Q: What does LAK ΔSCF on r²SCAN geometries give for a Zn atom (with a share of the trapped electrons; neighbours O at 1.95, 2.00 and 2.07 Å; nearest metal Ga at 2.41 Å; 4.01 Å from the defect) at interstitial H (charge -1; as a hydroxyl; nearest metals Zn at 2.2 Å, Zn at 2.4 Å, Zn at 2.4 Å, Zn at 2.5 Å and Zn at 2.6 Å) in a-GaZnO (Ga:Zn = 1:2) (remark: not checked against measurements; a learned potential made the glass; metals trap two of the electrons, and in HSE06 such forms are almost never as stable as charge +1; includes a lasting rearrangement of the glass; without the cell's charged background, about 0.2 eV higher per unit of positive charge)?
A: The core-electron binding energy shift ΔCEBE of Zn 2p from the Zn mean in the defect-free film is -0.40 eV.

Q: What does HSE06 ΔSCF on r²SCAN geometries give for a Zn atom (with a share of the trapped electrons; neighbours O at 2.00, 2.08 and 2.18 Å; nearest metal Zn at 2.53 Å; 1.83 Å from the defect) at an O vacancy holding one H (charge -1; as H on metal; the missing O was bonded to 4 Zn; nearest metals Zn at 1.7 Å, Zn at 1.8 Å, Zn at 1.9 Å, Zn at 2.1 Å and Zn at 3.2 Å) in amorphous In-Zn oxide (In:Zn = 1:5) (remark: not checked against measurements; a learned potential made the glass; it may ionize in a larger cell; metals trap two of the electrons, and in HSE06 such forms are almost never as stable as charge +1; without the cell's charged background, about 0.2 eV higher per unit of positive charge)?
A: The core-electron binding energy shift ΔCEBE of Zn 2p from the Zn mean in the defect-free film is -0.44 eV.

Q: What does HSE06 ΔSCF on r²SCAN geometries give for a Zn atom (neighbours O at 1.93, 1.94 and 1.96 Å; H at 1.68 Å; nearest metal Zn at 2.70 Å; 1.68 Å from the defect) at interstitial H (charge -1; as H on metal; nearest metals Zn at 1.7 Å, In at 1.9 Å, Zn at 2.2 Å, In at 2.5 Å and Zn at 2.9 Å) in amorphous In-Zn oxide (In:Zn = 1:3) (remark: not checked against measurements; a learned potential made the glass; usually not the lowest form at this charge; without the cell's charged background, about 0.2 eV higher per unit of positive charge)?
A: The core-electron binding energy shift ΔCEBE of Zn 2p from the Zn mean in the defect-free film is -0.12 eV.

Q: What does LAK ΔSCF on r²SCAN geometries give for a Zn atom (with a share of the trapped electrons; neighbours O at 2.02, 2.03 and 2.24 Å; nearest metal Zn at 2.45 Å; 3.75 Å from the defect) at interstitial H (charge -1; as a hydroxyl; nearest metals Ga at 2.4 Å, Zn at 2.6 Å, Zn at 2.7 Å, Zn at 2.8 Å and Zn at 2.8 Å) in a-GaZnO (Ga:Zn = 1:5) (remark: not checked against measurements; a learned potential made the glass; metals trap two of the electrons, and in HSE06 such forms are almost never as stable as charge +1; includes a lasting rearrangement of the glass; without the cell's charged background, about 0.2 eV higher per unit of positive charge)?
A: The core-electron binding energy shift ΔCEBE of Zn 2p from the Zn mean in the defect-free film is -0.07 eV.

Q: What does r²SCAN ΔSCF give for a Zn atom (neighbours O at 1.94, 1.96, 1.96 and 1.96 Å; nearest metal Ga at 3.11 Å; 3.59 Å from the defect) at an O vacancy (charge +2; the missing O was bonded to 2 Ga and 1 Zn; nearest metals Ga at 2.0 Å, Ga at 2.1 Å, Zn at 2.1 Å, Ga at 2.2 Å and Ga at 3.2 Å) in a-GaZnO (Ga:Zn = 1:1) (remark: not checked against measurements; a learned potential made the glass; includes a lasting rearrangement of the glass; without the cell's charged background, about 0.2 eV higher per unit of positive charge)?
A: The core-electron binding energy shift ΔCEBE of Zn 2p from the Zn mean in the defect-free film is -0.59 eV.

Task: estimate the LAK ΔSCF on r²SCAN geometries result for a Zn atom (with a share of the trapped electrons; neighbours O at 1.96, 2.04 and 2.07 Å; nearest metal Zn at 2.36 Å; 3.18 Å from the defect) at interstitial H (charge -1; as a hydroxyl; nearest metals Zn at 2.3 Å, In at 2.5 Å, Ga at 2.8 Å, In at 3.0 Å and Zn at 3.2 Å) in amorphous In-Ga-Zn oxide (In:Ga:Zn = 5:1:6) (remark: not checked against measurements; a learned potential made the glass; it may ionize in a larger cell; metals trap two of the electrons, and in HSE06 such forms are almost never as stable as charge +1; includes a lasting rearrangement of the glass; without the cell's charged background, about 0.2 eV higher per unit of positive charge).
Answer: core-electron binding energy shift ΔCEBE of Zn 2p from the Zn mean in the defect-free film -0.19 eV

Q: What does r²SCAN ΔSCF give for a Zn atom (neighbours O at 1.87, 1.95 and 2.14 Å; H at 1.57 Å; nearest metal Zn at 2.82 Å; 1.57 Å from the defect) at interstitial H (charge -1; as H on metal; nearest metals Zn at 1.6 Å, In at 1.9 Å, Zn at 2.1 Å, Zn at 2.6 Å and Zn at 3.2 Å) in a-InZnO (In:Zn = 1:2) (remark: not checked against measurements; a learned potential made the glass; usually not the lowest form at this charge; without the cell's charged background, about 0.2 eV higher per unit of positive charge)?
A: The core-electron binding energy shift ΔCEBE of Zn 2p from the Zn mean in the defect-free film is -0.01 eV.